DFT results

compound & case & functional & remark & result \\
\hline
β-Si3N4(0001) with 6.0 NH2 and 6.0 NH per nm² & reaction N-SiHCl2* + NH2 → N-SiHCl(NH2)* + Cl (ligand's substitution by a radical; following N-H* + SiHCl3 → N-SiHCl2* + HCl; the grafted Si is bonded to one NH of the surface), 1.50 nm² cell & HSE06-D3(BJ)//r²SCAN+rVV10 & not checked against measurements; a barrierless path may exist; a higher saddle may lie on the way; a lower path may exist & transition-state energy (relative to the separated reactants) 0.18 eV \\
fluorinated rutile SnO$_2$(110) (9.3 F/nm²) & reaction Sn* + 4 F* + 3 H(Me2amd)(g) → Sn vacancy + SnF(Me2amd)3(g) + 3 HF(g) (Me2amd = N,N'-dimethylacetamidinate) at a top Sn atom (originally bonded to 5 O and 1 F), A = 1.29 nm² per surface cell & rev-vdW-DF2//r²SCAN+rVV10 & r2SCAN+rVV10 missed its lab check on which materials etch; sensitive to the slab's thickness & overall reaction energy per atom removed 4.66 eV \\